{"formula": "CsBaMg2F7", "sg": "P4/mmm, No. 123", "xc": "r2SCAN", "energy separation ΔE to the next valence band [eV]": 0.00}
{"formula": "K2AsHF6", "sg": "P1, No. 1", "xc": "r2SCAN", "3p orbital population per K atom (occupied states)": 6.0, "K 3p-band center vs. VBM (occupied states) [eV]": -10.84, "4s orbital population per As atom (occupied states)": 1.6, "As 4s-band center vs. VBM (occupied states) [eV]": -6.46, "4p orbital population per As atom (occupied states)": 1.3, "As 4p-band center vs. VBM (occupied states) [eV]": -4.31}